According to PBE0, Br2Cs [C2/m] has a minimum optical phonon frequency ω_min at the Γ point (imaginary modes negative) of 16.32 1/cm.
According to DFT (PBEsol), Ca2LaNi [P4mm] has a ΔE_f of -0.05 eV per atom.